First-principles data

ordered Mg0.125Cd0.875O in P3m1, trigonal, bismuth substitutional on magnesium | a hydrogen-like model (on r²SCAN's band mass) (remark: a hydrogen-like estimate) | HSE06 donor charge transition level below the conduction band minimum 0.02 eV
KNaPrNbO5 in P4/nmm, tetragonal, sodium vacancy | the study of a defect in HSE06 (on r²SCAN's structures) (remark: 4f levels left out) | HSE06 donor charge transition level below the conduction band minimum 3.72 eV | HSE06 defect acceptor level above the VBM 1.09 eV | deepest defect level from the nearest band edge (HSE06) 1.09 eV
BaGe2O5 in Cmce, F on O's site | the study of a defect in HSE06 (with r²SCAN's lattice and size correction) | HSE06 donor charge transition level below the conduction band minimum 0.43 eV | HSE06 defect acceptor level above the VBM 3.53 eV | deepest defect level from the nearest band edge (HSE06) 0.43 eV
CdAlSbSe in R3m, rhombohedral, iridium substitutional on cadmium | the study of a defect in HSE06 (with r²SCAN's lattice and size correction) | HSE06 donor charge transition level below the conduction band minimum 1.22 eV | HSE06 defect acceptor level above the VBM 1.24 eV | deepest defect level from the nearest band edge (HSE06) 0.06 eV
3C-SiC, nitrogen substitutional on carbon | a hydrogen-like model (on r²SCAN's band mass) (remark: a hydrogen-like estimate) | HSE06 donor charge transition level below the conduction band minimum 0.04 eV | deepest defect level from the nearest band edge (HSE06) 0.04 eV
ordered Ga0.875Al0.125Sb in F-43m, cubic, silicon substitutional on gallium | a hydrogen-like model (on r²SCAN+rVV10's band mass) (remark: a hydrogen-like estimate) | HSE06 donor charge transition level below the conduction band minimum 0.01 eV | deepest defect level from the nearest band edge (HSE06) 0.01 eV
Bi2Se3 (bismuth selenide) in R-3m, rhombohedral, tantalum substitutional on bismuth | a hydrogen-like model (on r²SCAN+rVV10's band mass) (remark: a hydrogen-like estimate) | HSE06 donor charge transition level below the conduction band minimum 0.00 eV | deepest defect level from the nearest band edge (HSE06) 0.00 eV
LaScSe3 (lanthanum scandium selenide) in Pnma, orthorhombic, tungsten substitutional on lanthanum | the study of a defect in HSE06 (with r²SCAN's lattice and size correction) | HSE06 donor charge transition level below the conduction band minimum 0.53 eV | deepest defect level from the nearest band edge (HSE06) 0.04 eV
Bi2W3O10(TeO3)2 in C2/c, V on Bi's site | the study of a defect in HSE06 (with r²SCAN's lattice and size correction) | HSE06 donor charge transition level below the conduction band minimum 2.14 eV | HSE06 defect acceptor level above the VBM 3.15 eV | deepest defect level from the nearest band edge (HSE06) 2.14 eV
Y3IrO6 (yttrium iridium oxide) in R-3, rhombohedral, magnesium at an interstitial site | the study of a defect in HSE06 (with r²SCAN's lattice and size correction) | HSE06 donor charge transition level below the conduction band minimum 3.22 eV | HSE06 defect acceptor level above the VBM 2.23 eV | deepest defect level from the nearest band edge (HSE06) 1.70 eV
ordered ZnTe0.5Se0.5 in R3m, rhombohedral, bromine substitutional on tellurium | a hydrogen-like model (on r²SCAN's band mass) (remark: a hydrogen-like estimate) | HSE06 donor charge transition level below the conduction band minimum 0.02 eV | deepest defect level from the nearest band edge (HSE06) 0.02 eV
Cu2ZnSiTeSe3 in Cm, monoclinic, iron substitutional on copper | the study of a defect in HSE06 (with r²SCAN's lattice and size correction) | HSE06 donor charge transition level below the conduction band minimum 0.43 eV | deepest defect level from the nearest band edge (HSE06) 0.43 eV
Sr2ZnWO6 (strontium zinc tungsten oxide) in P21/c, monoclinic, zinc vacancy | the study of a defect in HSE06 (with r²SCAN's lattice and size correction) | HSE06 donor charge transition level below the conduction band minimum 3.46 eV | HSE06 defect acceptor level above the VBM 1.21 eV | deepest defect level from the nearest band edge (HSE06) 1.21 eV
ordered GeTe0.75Se0.25 in R3m, rhombohedral, iodine substitutional on tellurium | a hydrogen-like model (on r²SCAN+rVV10's band mass) (remark: a hydrogen-like estimate) | HSE06 donor charge transition level below the conduction band minimum 0.00 eV | deepest defect level from the nearest band edge (HSE06) 0.00 eV
ZnIn2SnP4 (zinc indium tin phosphide) in I-42m, tetragonal, arsenic substitutional on zinc | the study of a defect in HSE06 (with r²SCAN's lattice and size correction) | HSE06 donor charge transition level below the conduction band minimum 0.11 eV | deepest defect level from the nearest band edge (HSE06) 0.39 eV
K2Zn2O3 (potassium zinc oxide) in P21/c, monoclinic, nickel at an interstitial site | the study of a defect in HSE06 (in r²SCAN's lattice) | HSE06 donor charge transition level below the conduction band minimum 0.34 eV | deepest defect level from the nearest band edge (HSE06) 1.09 eV
Bi4Sb2S9 in C2/c, monoclinic, tin substitutional on bismuth | the study of a defect in HSE06 (with r²SCAN+rVV10's lattice and size correction) | HSE06 donor charge transition level below the conduction band minimum 1.10 eV | HSE06 defect acceptor level above the VBM 0.89 eV | deepest defect level from the nearest band edge (HSE06) 0.89 eV
zinc-blende GeSi in F-43m, Se on Ge's site | the study of a defect in HSE06 (with r²SCAN's lattice and size correction) | HSE06 donor charge transition level below the conduction band minimum 0.22 eV | deepest defect level from the nearest band edge (HSE06) 0.46 eV
ordered AlSb0.25As0.75 in P-43m, cubic, molybdenum substitutional on aluminum | the study of a defect in HSE06 (with r²SCAN+rVV10's lattice and size correction) | HSE06 donor charge transition level below the conduction band minimum 0.51 eV | deepest defect level from the nearest band edge (HSE06) 0.51 eV
CaTiGeO5 in C2/c, P on Ge's site | the study of a defect in HSE06 (with r²SCAN's lattice and size correction) | HSE06 donor charge transition level below the conduction band minimum 0.50 eV | deepest defect level from the nearest band edge (HSE06) 0.50 eV
GaAlSb2 in P-4m2, interstitial Cl | the study of a defect in HSE06 (with r²SCAN+rVV10's lattice and size correction) | HSE06 donor charge transition level below the conduction band minimum 0.62 eV | HSE06 defect acceptor level above the VBM 0.48 eV | deepest defect level from the nearest band edge (HSE06) 0.48 eV
Ba4Sn3O10 (barium tin oxide) in Cmce, orthorhombic, sulfur substitutional on tin | the study of a defect in HSE06 (with r²SCAN's lattice and size correction) | HSE06 donor charge transition level below the conduction band minimum 2.10 eV | deepest defect level from the nearest band edge (HSE06) 2.10 eV
Ca4ZrN4 (calcium zirconium nitride) in P-1, triclinic, fluorine substitutional on nitrogen | the study of a defect in HSE06 (with r²SCAN's lattice and size correction) | HSE06 donor charge transition level below the conduction band minimum 0.57 eV | deepest defect level from the nearest band edge (HSE06) 0.57 eV
bixbyite Dy2O3, tungsten substitutional on dysprosium | the study of a defect in HSE06 (with r²SCAN's lattice and size correction) (remark: 4f levels left out) | HSE06 donor charge transition level below the conduction band minimum 1.55 eV | deepest defect level from the nearest band edge (HSE06) 2.55 eV